rev-vdW-DF2//r2SCAN+rVV10 predicts that the reaction [C6H6N]* + Ru(tmm)(CO)3 → [C6H6N]Ru(tmm)(CO)2* + CO (Ru(tmm)(CO)3 = tricarbonyl(trimethylenemethane)ruthenium) at a full inhibitor layer of aniline (bound by aniline → C6H6N* + H*; 1.4 per nm²), less one molecule per cell, on dried a-SiO2 with strained, exposed Si sites and 1.4 free OH/nm² (supercell area of 1.45 nm²) (remark: not checked against measurements; one patch of a glass that a learned potential made; the slab has a lower form) has a reaction energy before product desorption, relative to the separated reactants of 1.38 eV. PBE0-D3(BJ)//ωB97X-D3(BJ) gives the gas-phase dissociative electron attachment e⁻ + GaMe2(OEt) → GaMe2⁻ + OEt (remark: not checked against measurements; a structure keeps a stray imaginary mode) a thermodynamic energy threshold E_thr at 0 K of 2.95 eV. PBEsol + transition-state theory with r2SCAN vibrations predicts that Al_ad on Al/Sc-terminated L1_2-Al3Sc(211) (unreconstructed surface, lowest-energy termination) (remark: the same calculation in r2SCAN missed its lab check on pure metals' adatoms) has a log10 of the defect diffusivity perpendicular to [01-1] in cm²/s at 300 °C of -12.1, a common logarithm of the surface mass-transport product δD (cm³/s) across [01-1] in stoichiometric material at 100 °C of -30.1, a common logarithm of the surface mass-transport product δD (cm³/s) across [01-1] in stoichiometric material at 300 °C of -22.6 and a common logarithm of the surface mass-transport product δD (cm³/s) across [01-1] in stoichiometric material at 400 °C of -20.5. r2SCAN+rVV10 predicts that initially bare NiAl(110), after adsorbing 1.1 S per nm² (0.92 nm² cell) has a mean Bader charge (added S bonded to 2 Al and 2 Ni) of -1.16 e, a mean S-Ni bond length (added S bonded to 2 Al and 2 Ni) of 2.241 Å and a mean S-Al bond length (added S bonded to 2 Al and 2 Ni) of 2.427 Å.